DFT results

Crystal & Space group & Functional & ω$_p$ [eV] & √⟨v_F²⟩ [×10⁵ m/s] & Resistivity–mean free path product (ρλ) [×10⁻¹⁶ Ω m²] & ω$_p$,min [eV] & Highest plasma frequency ω$_p$ in any direction [eV] & Figure of merit ρλ along the optimal transport axis [×10⁻¹⁶ Ω m²] \\
\hline
monoclinic C1 P1 S2 Y4 & No. 10 & DFT (r2SCAN) & 3.94 & 7.84 & 25.1 & 3.71 & 4.09 & 24.0 \\